{"formula": "Pd7Sn3", "sg": "C2/m", "xc": "DFT-PBEsol", "Debye temperature (elastic) [K]": 259.2}
{"formula": "Y4AlSiNO8", "sg": "P21/c", "xc": "DFT-PBEsol", "Debye temperature (elastic) [K]": 533.9}
{"formula": "Cs2UO2I4", "sg": "C2/m", "xc": "BEEF-vdW", "Debye temperature (elastic) [K]": 66.54}
{"formula": "Sr2AsCl", "sg": "R-3m", "xc": "BEEF-vdW", "Debye temperature (elastic) [K]": 221.5}